First-principles data

We ran LDA on a neutral copper vacancy defect in CaScCuS₂Te (space group #63) (supercell size: 36 atoms, reference: pure elements) (remark: doubtful: it includes the strain energy of another functional's geometry) and found that its formation energy E_f is 0.45 eV. When a neutral lanthanum vacancy defect in La₂AgBi (space group #123) (supercell size: 32 atoms, reference: pure elements) is calculated with PET-OMAD-S (machine-learned potential), the formation energy E_f is 1.61 eV. We ran GGA-PBEsol on neutral interstitial lithium in SrSnF₆ (space group #149) (supercell size: 24 atoms, reference: pure elements) and found that its formation energy E_f is -1.34 eV. We ran GGA-PBEsol on a neutral selenium vacancy defect (site 6 of 7) in GeGa₄Se₇ (space group #7) (supercell size: 48 atoms, reference: pure elements) and found that its formation energy E_f is 1.75 eV. When a neutral iodine vacancy defect (site 4 of 4) in TlAlI₄ (space group #14) (supercell size: 24 atoms, reference: pure elements) is calculated with GGA-PBEsol, the formation energy E_f is 2.68 eV. We ran r²SCAN+D3(BJ)-ATM on a neutral Zn vacancy (6-fold site) in La3Ag5Zn6 (space group C2/m) (28-atom cell, from the pure elements) (remark: doubtful: it includes the strain energy of another functional's geometry) and found that its formation energy E_f is 0.88 eV. We ran GGA-PBEsol on neutral interstitial gallium in In₅GaP₃As₃ (space group #6) (supercell size: 24 atoms, reference: pure elements) and found that its formation energy E_f is 1.97 eV. We ran HSE on a neutral aluminum antisite on the iridium site in MoIr₂Al₈ (space group #71) (supercell size: 44 atoms, reference: pure elements) (remark: doubtful: it includes the strain energy of another functional's geometry) and found that its formation energy E_f is 4.83 eV. We ran optPBE-vdW on a neutral indium vacancy defect in BaAg₃In₄ (space group #123) (supercell size: 32 atoms, reference: pure elements) (remark: doubtful: it includes the strain energy of another functional's geometry) and found that its formation energy E_f is 0.80 eV. When a neutral aluminum vacancy defect in TiAl₂ (space group #139) (27-atom host supercell, Ti-rich regime) is calculated with r²SCAN, the formation energy E_f is 1.22 eV. When a neutral sulfur vacancy defect (site 3 of 4) in Cd₆ZnS₇ (space group #119) (supercell size: 28 atoms, reference: pure elements) is calculated with r²SCAN+D3(BJ)-ATM, the formation energy E_f is 3.01 eV. When a neutral Al-on-In antisite in InAl4P5 (space group I-4m2) (50-atom cell, from the pure elements) is calculated with SCAN+rVV10 (remark: doubtful: it includes the strain energy of another functional's geometry), the formation energy E_f is -0.89 eV. We ran HSE on a neutral C-on-N antisite in CrTiCN (space group P-1) (32-atom cell, from the pure elements) (remark: doubtful: it includes the strain energy of another functional's geometry) and found that its formation energy E_f is 3.55 eV. When neutral interstitial tin in ScSnO₂ (space group #166) (supercell size: 28 atoms, reference: pure elements) is calculated with LDA (remark: doubtful: it includes the strain energy of another functional's geometry), the formation energy E_f is 2.94 eV. We ran HSE on neutral interstitial hydrogen in Ca₃AuIn₃Ge₂ (space group #157) (supercell size: 27 atoms, reference: pure elements) (remark: doubtful: it includes the strain energy of another functional's geometry) and found that its formation energy E_f is 0.55 eV. When a neutral H interstitial in Sc8C3Se4O (space group R-3m) (32-atom cell, from the pure elements) is calculated with mBEEF (remark: doubtful: it includes the strain energy of another functional's geometry), the formation energy E_f is 0.58 eV. We ran HSE on neutral interstitial phosphorus in ScNi₂P₂ (space group #164) (supercell size: 30 atoms, reference: pure elements) (remark: doubtful: it includes the strain energy of another functional's geometry) and found that its formation energy E_f is 0.93 eV. We ran r²SCAN on a neutral arsenic vacancy defect (next to 1 Ga and 3 In) in In₆GaP₄As₃ (space group #8) (supercell size: 42 atoms, reference: pure elements) and found that its formation energy E_f is 2.75 eV. We ran GGA-PBEsol on a neutral niobium vacancy defect in Mg₂NbRh₄In (space group #123) (supercell size: 32 atoms, reference: pure elements) and found that its formation energy E_f is 3.42 eV. We ran r²SCAN on a neutral cobalt vacancy defect (12-fold site) in Zr₄Co₇Ge₃Si₃ (space group #160) (supercell size: 34 atoms, reference: pure elements) and found that its formation energy E_f is 1.79 eV. We ran r²SCAN+rVV10 on a neutral antimony vacancy defect (site 2 of 3) in In₂Al₂AsSb₃ (space group #6) (supercell size: 32 atoms, reference: pure elements) (remark: doubtful) and found that its formation energy E_f is 2.29 eV. When a neutral Sc-on-Mn antisite in ScMnAlS4 (space group Imma) (28-atom cell, from the pure elements) is calculated with LDA (remark: doubtful: it includes the strain energy of another functional's geometry), the formation energy E_f is -4.28 eV. We ran PET-MAD-S 1.6 (machine-learned potential) on a neutral Zr vacancy (3-fold site) in Zr4InN3 (space group P63/mmc) (48-atom cell, from the pure elements) and found that its formation energy E_f is 2.82 eV. We ran HSE on neutral interstitial nitrogen in La₂NTe (space group #66) (supercell size: 32 atoms, reference: pure elements) (remark: doubtful: it includes the strain energy of another functional's geometry) and found that its formation energy E_f is -2.52 eV. When a neutral sulfur antisite on the selenium site (site 2 of 4) in Pb₈SSe₇ (space group #47) (supercell size: 32 atoms, reference: pure elements) is calculated with PET-OMAD-S (machine-learned potential), the formation energy E_f is -0.01 eV. When a neutral magnesium vacancy defect (site 1 of 2) in Mg₂PtGaO₆ (space group #146) (supercell size: 40 atoms, reference: pure elements) is calculated with r²SCAN, the formation energy E_f is 8.47 eV. When a neutral scandium vacancy defect (9-fold site) in Sc₂Zr₂BiAs (space group #107) (supercell size: 30 atoms, reference: pure elements) is calculated with HSE (remark: doubtful: it includes the strain energy of another functional's geometry), the formation energy E_f is 2.26 eV. We ran r²SCAN on a neutral zirconium vacancy defect (site 1 of 5) in ScZr₁₂Al₃ (space group #123) (supercell size: 32 atoms, reference: pure elements) and found that its formation energy E_f is 2.38 eV. We ran GGA-PBEsol on neutral interstitial carbon in PdCu₅Zn₆ (space group #65) (supercell size: 36 atoms, reference: pure elements) and found that its formation energy E_f is 2.83 eV. We ran r²SCAN+rVV10 on a neutral selenium vacancy defect (site 5 of 5) in Cd₈Se₅Te₃ (space group #156) (supercell size: 48 atoms, reference: pure elements) (remark: doubtful: it includes the strain energy of another functional's geometry) and found that its formation energy E_f is 3.26 eV. When a neutral gallium antisite on the arsenic site (site 3 of 3) in GaAl₅P₃As₃ (space group #6) (supercell size: 24 atoms, reference: pure elements) is calculated with r²SCAN (remark: doubtful), the formation energy E_f is 3.26 eV. We ran PET-MAD-S 1.6 (machine-learned potential) on a neutral gallium antisite on the scandium site (site 2 of 2) in Sc₃Ga₃Al₂N₈ (space group #81) (supercell size: 32 atoms, reference: pure elements) and found that its formation energy E_f is 2.36 eV.